Calculated properties

Within r²SCAN+U, Mn7F16 [R-3] is found to have a hole eff. mass (ab plane) of 5.8 m_e and an effective mass of holes in the c direction of 29 m_e.
Li3Cu2FeO6 [C2/m] was studied in r²SCAN+U, where its m_h* (∥ b) equals 0.82 m_e and its hole mass 22° off [101] equals 10 m_e.
Within r²SCAN, AgBiF4 [I4_1/amd] is found to have a hole eff. mass (ab plane) of 9.7 m_e and an effective mass of holes in the c direction of 14 m_e.
TlBi2O4Cl [P4/mmm] was studied in r²SCAN, where its hole eff. mass (ab plane) equals 0.74 m_e and its effective mass of holes in the c direction equals 6.8 m_e.
V3SeI3Br4 [P1] was studied in r²SCAN+U+rVV10, where its hole effective mass m_h* at 6° from [010] equals 0.74 m_e, its effective hole mass along a direction tilted 6° from the normal to the a–b plane equals 1.9 m_e and its hole effective mass at 2 degrees from the direction perpendicular to the bc plane equals 24 m_e.
Within r²SCAN, Sr3Sc4O9 [R3] is found to have a hole eff. mass (ab plane) of 4.9 m_e and an effective mass of holes in the c direction of 12 m_e.
Within r²SCAN+rVV10, C17H14ClNO2 [P-1] is found to have a hole mass 19° off the (010) normal of 17 m_e and a hole effective mass at 17° from the a axis of 44 m_e.
Within r²SCAN+U, SrCrF6 [C2/m] is found to have a m_h* (∥ b) of 4.0 m_e, a hole effective mass at 29° from the a axis of 4.5 m_e and an effective hole mass along a direction tilted 29° from the normal to the a–b plane of 11 m_e.